Task: estimate the r2SCAN+rVV10 result for the removal of one surface atom as SiCl2(g) on Si(111) slab with Cl surface coverage of 2.6 atoms per square nanometre, built from the bare (2×2) surface with adatoms and rest atoms (periodic surface cell, 1.53 nm² in area) (remark: not checked against measurements; a rebuilt layer, which a real surface needn't reach; an upper bound).
Answer: lowest-energy removal cost among the sites examined, any ligands taken off the surface 4.43 eV